{"formula": "BN", "sg": "F4̄3m", "case": "Si-on-B substitution, charge 0, spin 1/2, about C3v symmetry, nucleus: B with 4 N at 1.55 to 1.57 Å, 2.58 Å from the atom with the most spin, mean of 3 alike", "xc": "HSE06", "remark": "this charge is never the stable one; the cell is far too small for this state; in a test radical the isotropic part was over 25% off the all-electron value", "isotropic component of the boron-11 hyperfine interaction [MHz]": -0.31, "dipolar hyperfine coupling T of ¹¹B (A∥ = a_iso + 2T) [MHz]": 0.69}